Calculated properties

| Compound | Symmetry | Method | Result |
|---|---|---|---|
| Ba6RhAu2In | R3 | DFT (r2SCAN) | occupation n_5s per In atom 1.7; occupied In 5s band centre relative to EF -5.08 eV; occupation n_5p per In atom 3.0; occupied In 5p band centre relative to EF -1.04 eV |
| Li4O5Se | C2/c, #15 | DFT (r2SCAN) | occupation n_4p per Se atom 1.4; centre of gravity of the occupied Se 4p states with respect to the top of the valence band -5.99 eV; occupation n_2p per O atom 5.1; centre of gravity of the occupied O 2p states with respect to the top of the valence band -2.40 eV |
| MnTi(BO3)2 | R-3 | r2SCAN+U | occupation n_2p per O atom 5.0; centre of gravity of the occupied O 2p states with respect to the top of the valence band -4.06 eV |
| intermetallic LaGa2Bi | P4/mmm, #123 | r2SCAN+rVV10 | occupation n_4p per Ga atom 1.7; occupied Ga 4p band centre relative to EF -2.51 eV; occupation n_6s per Bi atom 1.6; occupied Bi 6s band centre relative to EF -10.97 eV; occupation n_6p per Bi atom 3.0; occupied Bi 6p band centre relative to EF -2.83 eV |
| intermetallic Ba2AgAu3Ga4 | P-4m2, #115 | DFT (r2SCAN) | occupation n_4s per Ga atom 1.5; occupied Ga 4s band centre relative to EF -6.06 eV; occupation n_4p per Ga atom 2.5; occupied Ga 4p band centre relative to EF -2.69 eV |
| Ba3CaO9Sb2 | P-3m1, #164 | DFT (r2SCAN) | occupation n_2p per O atom 5.2; centre of gravity of the occupied O 2p states with respect to the top of the valence band -1.75 eV |
| Y3Pd4Al2 | C2/m | DFT (r2SCAN) | occupation n_4d per Y atom 1.9; occupied Y 4d band centre relative to EF -2.37 eV; occupation n_4d per Pd atom 9.3; occupied Pd 4d band centre relative to EF -3.64 eV; occupation n_3p per Al atom 2.3; occupied Al 3p band centre relative to EF -2.73 eV |
| copper iron fluoride CuFeF6 | Fm-3m, #225 | r2SCAN+U | occupation n_3d per Cu atom 8.6; centre of gravity of the occupied Cu 3d states with respect to the top of the valence band -4.61 eV; occupation n_3d per Fe atom 5.5; centre of gravity of the occupied Fe 3d states with respect to the top of the valence band -4.88 eV; occupation n_2p per F atom 5.7; centre of gravity of the occupied F 2p states with respect to the top of the valence band -1.94 eV |
| intermetallic TiMnPd2 | I4/mmm, #139 | DFT (r2SCAN) | occupation n_3d per Ti atom 2.8; occupied Ti 3d band centre relative to EF -2.10 eV; occupation n_3d per Mn atom 5.5; occupied Mn 3d band centre relative to EF -3.35 eV; occupation n_4d per Pd atom 9.3; occupied Pd 4d band centre relative to EF -3.78 eV |
| Sr2Pd5As3 | Ibam | DFT (r2SCAN) | occupation n_4d per Pd atom 9.4; occupied Pd 4d band centre relative to EF -3.11 eV; occupation n_4s per As atom 1.7; occupied As 4s band centre relative to EF -11.48 eV; occupation n_4p per As atom 3.8; occupied As 4p band centre relative to EF -3.71 eV |
| BaCo2O8P2 | P21/c, #14 | r2SCAN+U | occupation n_5p per Ba atom 6.0; centre of gravity of the occupied Ba 5p states with respect to the top of the valence band -10.93 eV; occupation n_3d per Co atom 7.2; centre of gravity of the occupied Co 3d states with respect to the top of the valence band -2.39 eV; occupation n_3p per P atom 1.0; centre of gravity of the occupied P 3p states with respect to the top of the valence band -5.63 eV |
| sodium lanthanum cadmium chloride NaLaCdCl6 | P-31c, #163 | r2SCAN+rVV10 | occupation n_5d per La atom 1.5; occupation n_4f per La atom 0.2; centre of gravity of the occupied La 4f states with respect to the top of the valence band -0.70 eV; occupation n_4d per Cd atom 10; centre of gravity of the occupied Cd 4d states with respect to the top of the valence band -6.23 eV; occupation n_3p per Cl atom 5.6 |
| B2 AlPd | Pm-3m, #221 | DFT (r2SCAN) | occupation n_4d per Pd atom 9.4; occupied Pd 4d band centre relative to EF -4.14 eV; occupation n_3p per Al atom 2.2; occupied Al 3p band centre relative to EF -4.34 eV |
| Ca2Cu3ZnGa4 | P-4m2 | DFT (r2SCAN) | occupation n_4p per Ga atom 2.8; occupied Ga 4p band centre relative to EF -2.60 eV |
| Sr3C3H2 | Cmcm, #63 | DFT (r2SCAN) | occupation n_2p per C atom 3.6; centre of gravity of the occupied C 2p states with respect to the top of the valence band -3.42 eV; occupation n_1s per H atom 1.6; centre of gravity of the occupied H 1s states with respect to the top of the valence band -3.21 eV |
| C20H5F5 | P-1, #2 | r2SCAN+rVV10 | occupation n_2p per C atom 2.6; centre of gravity of the occupied C 2p states with respect to the top of the valence band -5.10 eV; occupation n_1s per H atom 0.7; centre of gravity of the occupied H 1s states with respect to the top of the valence band -6.07 eV; occupation n_2p per F atom 5.0; centre of gravity of the occupied F 2p states with respect to the top of the valence band -6.93 eV |
| MnSbSe | P21/c, #14 | DFT (r2SCAN) | occupation n_4p per Se atom 4.7; occupied Se 4p band centre relative to EF -3.94 eV |
| Sc3CSbN | P-3m1 | DFT (r2SCAN) | occupation n_3d per Sc atom 1.7; occupied Sc 3d band centre relative to EF -2.49 eV; occupation n_2p per C atom 3.5; occupied C 2p band centre relative to EF -1.23 eV; occupation n_5s per Sb atom 1.7; occupied Sb 5s band centre relative to EF -9.74 eV |
| sodium nickel neptunium sulfide NaNiNpS3 | Cmcm, #63 | DFT (r2SCAN) | occupation n_3d per Ni atom 8.6; occupied Ni 3d band centre relative to EF -2.23 eV; occupation n_6d per Np atom 2.4; occupation n_5f per Np atom 4.0; occupied Np 5f band centre relative to EF -1.00 eV; occupation n_3p per S atom 4.6 |
| CsS4SiTb | P212121, #19 | r2SCAN+rVV10 | occupation n_5p per Cs atom 6.0; centre of gravity of the occupied Cs 5p states with respect to the top of the valence band -7.33 eV; occupation n_5d per Tb atom 1.7; occupation n_3p per Si atom 2.2; occupation n_3p per S atom 4.8; centre of gravity of the occupied S 3p states with respect to the top of the valence band -1.78 eV |
| LaCu9Al2 | I41/amd | DFT (r2SCAN) | occupation n_5d per La atom 2.5; occupied La 5d band centre relative to EF -2.50 eV; occupation n_4f per La atom 0.2; occupied La 4f band centre relative to EF -2.21 eV; occupation n_3d per Cu atom 9.7; occupied Cu 3d band centre relative to EF -3.25 eV |
| chromium ruthenium fluoride CrRuF6 | R-3, #148 | r2SCAN+U | occupation n_3d per Cr atom 3.9; centre of gravity of the occupied Cr 3d states with respect to the top of the valence band -3.61 eV; occupation n_4d per Ru atom 6.0; centre of gravity of the occupied Ru 4d states with respect to the top of the valence band -2.37 eV; occupation n_2p per F atom 5.6; centre of gravity of the occupied F 2p states with respect to the top of the valence band -5.60 eV |
| AsOSr3 | Cmcm, #63 | r2SCAN+rVV10 | occupation n_4s per As atom 1.8; occupied As 4s band centre relative to EF -10.09 eV; occupation n_4p per As atom 4.9; occupied As 4p band centre relative to EF -2.03 eV; occupation n_2p per O atom 5.4; occupied O 2p band centre relative to EF -3.86 eV |
| C12H18Cl2N2PdS | P-1, #2 | r2SCAN+rVV10 | occupation n_2p per C atom 2.9; centre of gravity of the occupied C 2p states with respect to the top of the valence band -5.01 eV; occupation n_3p per S atom 3.8; centre of gravity of the occupied S 3p states with respect to the top of the valence band -3.93 eV; occupation n_3p per Cl atom 5.5; centre of gravity of the occupied Cl 3p states with respect to the top of the valence band -1.62 eV |
| sodium cerium neptunium sulfide Na4Ce3NpS8 | R-3m, #166 | DFT (r2SCAN) | occupation n_5d per Ce atom 1.7; occupation n_4f per Ce atom 1.2; centre of gravity of the occupied Ce 4f states with respect to the top of the valence band -0.31 eV; occupation n_6d per Np atom 1.9; occupation n_5f per Np atom 4.2; centre of gravity of the occupied Np 5f states with respect to the top of the valence band -0.82 eV |
| CmSb5O12 | R-3m, #166 | DFT (r2SCAN) | occupation n_5p per Sb atom 1.2; centre of gravity of the occupied Sb 5p states with respect to the top of the valence band -3.90 eV; occupation n_2p per O atom 5.0; centre of gravity of the occupied O 2p states with respect to the top of the valence band -2.47 eV |
| IrGe13Si17P | Pm | DFT (r2SCAN) | occupation n_3p per Si atom 2.7; occupied Si 3p band centre relative to EF -4.07 eV; occupation n_3p per P atom 3.5; occupied P 3p band centre relative to EF -4.64 eV |
| nickel gallium arsenide Ni5GaAs2 | Immm, #71 | DFT (r2SCAN) | occupation n_3d per Ni atom 8.9; occupied Ni 3d band centre relative to EF -2.14 eV; occupation n_4s per Ga atom 1.4; occupied Ga 4s band centre relative to EF -7.27 eV; occupation n_4p per Ga atom 2.4; occupied Ga 4p band centre relative to EF -4.00 eV |
| intermetallic VMn3Ir4 | Pmmm, #47 | DFT (r2SCAN) | occupation n_3d per V atom 3.8; occupied V 3d band centre relative to EF -2.79 eV; occupation n_3d per Mn atom 5.6; occupied Mn 3d band centre relative to EF -3.17 eV; occupation n_5d per Ir atom 8.0; occupied Ir 5d band centre relative to EF -3.48 eV |
| LiSrTa2O6(OH) | Ama2 | DFT (r2SCAN) | occupation n_5d per Ta atom 2.3; centre of gravity of the occupied Ta 5d states with respect to the top of the valence band -3.58 eV; occupation n_2p per O atom 5.0; centre of gravity of the occupied O 2p states with respect to the top of the valence band -2.21 eV; occupation n_1s per H atom 0.3; centre of gravity of the occupied H 1s states with respect to the top of the valence band -5.83 eV |
| RbAg2SbS4 | P3221 | r2SCAN+rVV10 | occupation n_4p per Rb atom 6.0; centre of gravity of the occupied Rb 4p states with respect to the top of the valence band -10.26 eV; occupation n_4d per Ag atom 9.8; centre of gravity of the occupied Ag 4d states with respect to the top of the valence band -3.14 eV; occupation n_5s per Sb atom 1.4; centre of gravity of the occupied Sb 5s states with respect to the top of the valence band -11.07 eV |
| LaNiOP | P4/nmm, #129 | DFT (r2SCAN) | occupation n_3p per P atom 3.8; occupied P 3p band centre relative to EF -4.04 eV; occupation n_2p per O atom 4.6; occupied O 2p band centre relative to EF -3.93 eV |